DFT results

Crystal  Case  Method  Remark  Result
amorphous SiO2 with 4.1 OH per nm²  etch step (*O)3Si(OH) + HCOOH(g) → (*O)2Si(OCHO)(OH) + *OH (HCOOH breaking the Si-O back bond), at the Si that starts bonded to O at 1.59, O at 1.62, O at 1.64 and O at 1.65 Å, whose 1.62 Å bond breaks, 1.45 nm² cell  HSE06-D3(BJ)//r²SCAN+rVV10  not checked against measurements; one patch of a glass that a learned potential made; one site of one small amorphous model; the surface is metastable, as it has a lower form  energy change on adsorption of the intact reactant (negative if bound) -0.91 eV; reaction energy ΔE_r (product relative to isolated reactants) 0.48 eV; reaction energy from separated reactants to product at the most favorable site found -0.98 eV
amorphous In-Ga mixed oxide with a molar In-to-Ga ratio of 1:2  O atom (bonded to 1 In and 2 Ga; 2.55 Å from the defect) at interstitial H (charge -1; as H on metal; nearest metals Ga at 1.5 Å, In at 3.0 Å, In at 3.0 Å, Ga at 3.1 Å and Ga at 3.2 Å)  DFT (r2SCAN)  such values missed their lab check; a learned potential made the glass; usually not the lowest form at this charge  oxygen-17 quadrupolar coupling C_Q 5.09 MHz; quadrupolar asymmetry parameter η_Q 0.44